{"compound": "ZnMnZr2", "space_group": "#123", "method": "PET-OMat-S (machine-learned potential)", "lowest optical phonon frequency at Γ (imaginary shown as negative) [cm-1]": 80.12}
{"compound": "ordered Ta0.25Nb0.75As", "space_group": "#11", "system": "at 3 GPa", "method": "PBEsol", "electronic DOS in a window of about ±0.4 eV centered on the Fermi energy [states/eV per atom]": 0.625}
{"compound": "InPdSr", "space_group": "#62", "method": "SevenNet-l3i5 (machine-learned potential)", "B_0 [GPa]": 50}
{"compound": "AgPt3Hf4", "space_group": "#6", "method": "PBEsol", "remark": "without LO-TO splitting", "highest-frequency Γ mode without LO–TO splitting [cm-1]": 176}
{"compound": "rock-salt HgO", "space_group": "#225", "system": "started as rocksalt", "method": "MS-PBEl", "electronic DOS in a window of about ±0.2 eV centered on the Fermi energy [states/eV per atom]": 0.400, "average Fermi velocity [10⁵ m/s]": 3.103}
{"compound": "Ni3Cd", "space_group": "I4/mmm", "system": "on the lattice of Ni3Zn", "method": "LDA", "electronic DOS in a window of about ±0.2 eV centered on the Fermi energy [states/eV per atom]": 1.143, "spin polarization around the Fermi energy [%]": -35.12, "max. atomic spin moment m_s [μB]": 0.273}
{"compound": "Ag6GeSO8", "space_group": "#141", "system": "+1% biaxial strain in the (001) plane, other dimensions held", "method": "HSE06", "calculated smallest direct gap [eV]": 0.788}
{"compound": "Ga2Cr3", "space_group": "#127", "method": "MACE-MPA-0 (machine-learned potential)", "remark": "not the ground state", "Hill-averaged shear modulus G_H [GPa]": 82.52, "E_VRH [GPa]": 198.9, "elastic tensor component C11 [GPa]": 182.1, "elastic tensor component C12 [GPa]": 75.05, "elastic tensor component C13 [GPa]": 82.38, "elastic tensor component C33 [GPa]": 168.1}